DFT results

At the r2SCAN meta-GGA level, NaPb2LaSnSe5 in Cm shows an E_form of -1.16 eV atom⁻¹. At the r2SCAN+rVV10 level, LaBiTe in P4/nmm, No. 129 shows a K0 of 57 GPa. At the r2SCAN meta-GGA level, In18O19 in Imm2, No. 44 (temperature: 300) shows a τ_4ph⁻¹/τ_tot⁻¹ for heat-carrying modes (r2SCAN-BTE, T = 300 K) of 30.2 % and a phonon mean free path at which the normalized cumulative κL reaches 0.5 (BTE with r2SCAN, T = 300 K) of 31.7 nm. At the HSE06 hybrid DFT level, Zn4H2SCl4 in I41/amd, No. 141 shows a magnetic moment per atom of 0.00 μB/atom. At the r2SCAN meta-GGA level, Ba3Ag4Ga4 in Immm, No. 71 shows an E_form of -0.31 eV atom⁻¹. According to r2SCAN+rVV10, ordered CdSb0.5As0.5 in P212121, No. 19 has a theoretical density of 6.70 g/cc, a ΔE vs. competing phases of 16 meV per atom and an E_coh of 2.23 eV atom⁻¹. According to r2SCAN's bands fitted to HSE06's (with spin-orbit coupling), α-dibismuth tritelluride (temperature: 600, bands: hse06, carriers: holes, doping: 19) has an electronic band gap used (HSE06 hybrid functional, spin-orbit effects included) of 0.10 eV. According to a fit to the RPA's screening (on r2SCAN's bands), η-aluminium trifluoride has an inverse screening length μ of 1.43 Å⁻¹.